CoNi<sub>4</sub>Cu<sub>5</sub>(100) surface (C2/m, #12), 6.2-Å-thick slab by r2SCAN meta-GGA => work function 4.50 eV
MgSc2Hf (R-3m), (10-10) surface, 3.7 Å film by DFT-LDA (remark: doubtful: a label or description may not fit the structure that was computed) => work function 2.95 eV
AuAgIn(110) surface (I4mm, #107), 4.5-Å-thick slab by HSE06 hybrid DFT (remark: doubtful) => work function 4.15 eV
MnSi<sub>2</sub> (manganese disilicide) (I4/mmm, #139), (001) slab, 7.3-Å-thick slab by HISS (remark: doubtful) => work function 4.52 eV
ordered Ta<sub>0.1</sub>Nb<sub>0.9</sub>(110) surface (P4/mmm, #123), 9.2-Å-thick slab by DFT (PBEsol) => work function 4.65 eV
ordered W<sub>0.6</sub>Mo<sub>0.4</sub>(0001) surface (R-3m, #166), 9.1-Å-thick slab by DFT (PBEsol) => work function 4.15 eV
Fe2PtNi (R-3m), (10-10) surface, 6.8 Å film by r2SCAN meta-GGA => work function 4.73 eV
ZnAl<sub>3</sub>, film with its surfaces parallel to the (110) planes, approximately 8 Å thick, {100} in cubic notation by r2SCAN meta-GGA => work function 4.52 eV
Ba2ZnAl2 (Immm), (010) surface, 13.7 Å film by r2SCAN meta-GGA => work function 3.09 eV
YPd<sub>6</sub>Zn<sub>5</sub>(010) surface (Cmmm, #65), 12.3-Å-thick slab by r2SCAN meta-GGA => work function 4.38 eV
Co3Ni8 (C2/m), (100) surface, 11.3 Å film by DFT (PBEsol) => work function 4.81 eV
CuZnBi, sheet by r2SCAN+SOC => work function 4.00 eV
NbNiTe5 (Cmcm), sheet, 2 layers by BEEF-vdW (remark: doubtful) => work function 4.95 eV
SrMg<sub>2</sub>Y(110) surface (P4/mmm, #123), 11.1-Å-thick slab by HSE06 hybrid DFT => work function 3.25 eV
TiRuRhZn(110) surface (P4mm, #99), 8.6-Å-thick slab by rev-vdW-DF2 => work function 4.85 eV
Cu<sub>4</sub>Al(001) surface (P2<sub>1</sub>/m, #11), 12.7-Å-thick slab by r2SCAN meta-GGA => work function 4.50 eV